monoclinic ZrO2 [P21/c], Cl on O's site next to N on O's site, charge -1, spin 1/2, on the O site with 4 Zr at a mean 2.21 Å and the O site with 3 Zr at a mean 2.09 Å, about C1 symmetry, nucleus: Zr with 7 O at 2.06 to 2.28 Å, 3.11 Å from the atom with the most spin by HSE (remark: hardly checked against measurements for such a metal; the orbital term is left out, and may be large; the isotropic part lacks core polarization) → b(⁹¹Zr) (axial hf coupling, A∥ = a + 2b) -6.81 MHz